## As3 Ca2 P1 Pd4 (P-4m2)
r²SCAN results
P 3p orbital occupancy per atom: 3.8
centre of gravity of the occupied P 3p states with respect to the Fermi energy: -3.85 eV

## In1 Ni2 Zr1 (Pmma)
r²SCAN results
In 5p orbital occupancy per atom: 2.4
centre of gravity of the occupied In 5p states with respect to the Fermi energy: -3.21 eV

## Ag2 Ga1 Se4 Te1 (P1)
r2SCAN+rVV10 results
Ag 4d orbital occupancy per atom: 9.8
centre of gravity of the occupied Ag 4d states with respect to the Fermi energy: -3.87 eV
Ga 4s orbital occupancy per atom: 1.1
centre of gravity of the occupied Ga 4s states with respect to the Fermi energy: -7.59 eV
Ga 4p orbital occupancy per atom: 1.8
Te 5s orbital occupancy per atom: 1.9

## Ga1 Mn4 Ni15 (P4/mmm)
r²SCAN results
Ga 4p orbital occupancy per atom: 2.6
centre of gravity of the occupied Ga 4p states with respect to the Fermi energy: -4.34 eV

## C3 Mn2 Ti4 Zn3 (C2/c)
r²SCAN results
C 2p orbital occupancy per atom: 3.4
centre of gravity of the occupied C 2p states with respect to the Fermi energy: -3.80 eV

## Ca2 In8 Pt1 (P4/mmm)
r²SCAN results
Pt 5d orbital occupancy per atom: 9.0
centre of gravity of the occupied Pt 5d states with respect to the Fermi energy: -3.76 eV
In 5s orbital occupancy per atom: 1.2
centre of gravity of the occupied In 5s states with respect to the Fermi energy: -5.42 eV
In 5p orbital occupancy per atom: 2.1
centre of gravity of the occupied In 5p states with respect to the Fermi energy: -3.09 eV

## Hf1 Sb1 Sn1 (P4/nmm)
r²SCAN results
Hf 5d orbital occupancy per atom: 3.2
centre of gravity of the occupied Hf 5d states with respect to the Fermi energy: -2.10 eV
Sn 5s orbital occupancy per atom: 1.3
centre of gravity of the occupied Sn 5s states with respect to the Fermi energy: -7.73 eV
Sn 5p orbital occupancy per atom: 2.7
Sb 5s orbital occupancy per atom: 1.6

## In3 Pd3 Sr1 (P6_3/m)
r²SCAN results
Pd 4d orbital occupancy per atom: 9.5
centre of gravity of the occupied Pd 4d states with respect to the Fermi energy: -3.07 eV
In 5s orbital occupancy per atom: 1.3
centre of gravity of the occupied In 5s states with respect to the Fermi energy: -5.61 eV
In 5p orbital occupancy per atom: 2.0
centre of gravity of the occupied In 5p states with respect to the Fermi energy: -2.79 eV

## Au1 Se1 Sn2 (R-3m)
r2SCAN+rVV10 results
Au 5d orbital occupancy per atom: 9.6
centre of gravity of the occupied Au 5d states with respect to the Fermi energy: -5.15 eV
Sn 5s orbital occupancy per atom: 1.7
centre of gravity of the occupied Sn 5s states with respect to the Fermi energy: -6.84 eV
Sn 5p orbital occupancy per atom: 2.2
centre of gravity of the occupied Sn 5p states with respect to the Fermi energy: -3.89 eV

## La1 Mg1 Te3 Tl1 (Cmcm)
r2SCAN+rVV10 results
Te 5s orbital occupancy per atom: 1.8
barycentre of the filled part of the Te 5s band referenced to the valence band edge E_v: -10.10 eV
Te 5p orbital occupancy per atom: 4.7
barycentre of the filled part of the Te 5p band referenced to the valence band edge E_v: -1.60 eV

## Ag5 Bi2 F12 (C2/m)
r²SCAN results
F 2p orbital occupancy per atom: 5.6
barycentre of the filled part of the F 2p band referenced to the valence band edge E_v: -3.32 eV

## Ni9RhPt2 (P4/mmm)
r²SCAN results
Ni 3d orbital occupancy per atom: 8.7
centre of gravity of the occupied Ni 3d states with respect to the Fermi energy: -2.29 eV
Rh 4d orbital occupancy per atom: 8.4
centre of gravity of the occupied Rh 4d states with respect to the Fermi energy: -3.10 eV
Pt 5d orbital occupancy per atom: 9.1
centre of gravity of the occupied Pt 5d states with respect to the Fermi energy: -3.96 eV